Computed values

At the hybrid DFT (HSE06) level, KRhTe₂(112̄0) in R3m (4.1 Å thick film) shows a vacuum work function of 3.92 eV.